Task: estimate the r2SCAN meta-GGA result for an O atom (bonded to 2 In and 2 Ga at 1.89 to 2.32 Å) in amorphous In-Ga oxide (In:Ga = 1:2) (defect-free, quenched sample 6) (remark: such values missed their lab check; a learned potential made the glass).
Answer: nuclear quadrupole coupling constant C_Q of ¹⁷O -2.95 MHz and ηQ 0.72

Task: estimate the ωB97X-D3(BJ) result for the transition state of the gas-phase ligand exchange Pt(acac)2 + SiH(CH3)3 → PtH(acac) + Si(CH3)3(OC(CH3)(CHC(CH3)(O))) (singlet path, step 2 of 2; acac: acetylacetonate).
Answer: scissile Pt–O bond distance 2.02 Å, Mayer bond index of the Pt-O bond that the reaction cleaves 0.49, scissile Si–H bond distance 2.95 Å, Mayer bond index of the Si-H bond that the reaction cleaves 0.02, r(Pt–H) for the bond made in the reaction 1.53 Å and Mayer bond order of the Pt–H bond formed in the reaction 0.94

Q: What does ωB97M-V/C-PCM//B3LYP-D4 give for the two-HF pathway for Si–N cleavage in the Si(CH3)(OH)2-NHSiH3 model of SiCN in aqueous solution (associative mechanism, 3 additional explicit waters, preformed etchant complex at 1 mol/L) (remark: this method missed its lab check)?
A: The ΔG(separated reactants → reactant complex) at 25 °C is 24.1 kJ/mol, the Gibbs free energy change at 25 °C from the separated reactants to transition state 1 (Si-F bond-forming step) is 41.4 kJ/mol, the G_rel of the intermediate (adduct, 25 °C, separated reactants as reference) is 3.8 kJ/mol, the G(TS2) − G(separated reactants) for the Si–N bond-breaking step at 25 °C is 5.9 kJ/mol and the G_rel of the product complex (25 °C, reference: infinitely separated reactants) is -42.3 kJ/mol.

Q: What does r2SCAN+rVV10 give for wurtzite GaN alloyed with Mg and Mo at 37.5% and 12.5% of the cation sites, respectively (relaxed lattice parameters and positions (zero stress), one Ga24Mg18Mo6N48 SQS, no configurational averaging)?
A: The effective coordination number (ECN) of Ga is 3.7, the average length of bonds to Ga is 1.937 Å, the effective coordination number (ECN) of Mg is 3.8, the average length of bonds to Mg is 2.061 Å, the effective coordination number (ECN) of Mo is 3.8 and the average length of bonds to Mo is 1.867 Å.